Computed values

Calculations on LiAc3SnS7 (P63) with r2SCANh yield a total magnetic moment per atom of 0.0 Bohr magnetons per atom.
Calculations on Y2MgMnO6 (P2_1/c) with r2SCAN+U (remark: the magnetic order is undecided) yield a total magnetic moment per atom of 0.3 Bohr magnetons per atom.
With r2SCAN+rVV10, we obtain for Tl3Cl5 (P-42m) a total magnetic moment per atom of 0.0 Bohr magnetons per atom.
Calculations on CuNbBr6 (P1) with r2SCAN+D4 yield a total magnetic moment per atom of 0.0 Bohr magnetons per atom.
Calculations on dimercury(I) monofluorophosphate (Ibam) with r2SCAN+rVV10 yield a total magnetic moment per atom of 0.0 Bohr magnetons per atom.
With r2SCAN meta-GGA, we obtain for HfTiCo4Si2 (P4/mmm) a total magnetic moment per atom of 0.5 Bohr magnetons per atom.
With r2SCAN+rVV10, we obtain for KCrBr3 (Pnma) a total magnetic moment per atom of 0.8 Bohr magnetons per atom.
Calculations on CdZnMnTe3 (Imm2) with r2SCAN meta-GGA yield a total magnetic moment per atom of 0.0 Bohr magnetons per atom.
Calculations on rock-salt carborundum (Fm-3m) with r2SCAN meta-GGA yield a total magnetic moment per atom of 0.0 Bohr magnetons per atom.
With r2SCAN meta-GGA, we obtain for YZrNS2 (Fddd) a total magnetic moment per atom of 0.0 Bohr magnetons per atom.
Calculations on CrBrCl2 (C2/m) with r2SCAN+U+rVV10 (remark: the magnetic order is undecided) yield a total magnetic moment per atom of 0.8 Bohr magnetons per atom.
With r2SCAN meta-GGA, we obtain for Fe3NiAs2 (I-42d) a total magnetic moment per atom of 1.3 Bohr magnetons per atom.
Calculations on MgCr2O7 (C2) with r2SCAN meta-GGA yield a total magnetic moment per atom of 0.0 Bohr magnetons per atom.
Calculations on CsRbFe2Te4 (P2/c) with r2SCAN+rVV10 yield a total magnetic moment per atom of 0.0 Bohr magnetons per atom.
With r2SCAN+U, we obtain for CrAs2O7 (P1) a total magnetic moment per atom of 0.2 Bohr magnetons per atom.
With r2SCAN meta-GGA, we obtain for Ni3RhO6 (R3) a total magnetic moment per atom of 0.3 Bohr magnetons per atom.